First-principles data

We ran r2SCAN on HSE06 geometries on substitutional rhenium on the silicon site in alpha-quartz SiO$_2$ in No. 154 (charge +1, spin 1, about C2 symmetry, nucleus: Re with 4 O at 1.82 to 1.83 Å, part of the defect and with the most spin) and found that its spin-up minus spin-down electron count in the atom's Voronoi cell is 1.327 electrons. We ran rev-vdW-DF2 on PtOCp adsorbed on Pt(111) (remark: an adsorbate's ring lies on the surface, and has nearly left its metal) and found that its shortest Pt-Pt bond length at the adsorbate/surface interface is 2.56 Å, its shortest C-Pt distance (adsorbate C, surface Pt) is 2.10 Å, its shortest O-Pt distance (adsorbate O, surface Pt) is 2.00 Å, its maximum C–C bond distance in the adsorbate is 1.50 Å, its Pt-C bond length of the adsorbed species is 2.08 Å and its Pt-O bond length of the adsorbed species is 1.93 Å. We ran LAK on r2SCAN geometries on a Ga atom (bonded to 5 O; 3.45 Å from the defect) at interstitial H (charge +1; as a hydroxyl; nearest metals Zn at 2.5 Å, Zn at 2.5 Å, Ga at 2.5 Å, In at 2.7 Å and In at 3.2 Å) in amorphous In-Ga-Zn oxide (In:Ga:Zn = 2:1:2) (remark: such values missed their lab check; a learned potential made the glass; the sign means little, as η is near 1) and found that its quadrupole interaction constant C_Q of the ⁷¹Ga nucleus is -8.8 MHz. We ran LAK on r2SCAN geometries on wz-CdSe (P6_3mc) with Ga substituting on 6.25% of the Cd sites, 1.1×10²¹ cm⁻³ (without spin-orbit coupling, r2SCAN+rVV10 cell size and shape kept as before doping, periodically spaced neutral dopants) (remark: not checked against measurements; the mass is rough, as the band is strongly mixed) and found that its carrier group velocity at the Fermi surface divided by that of the pristine host band, corrected for the array's zone folding is 0.98.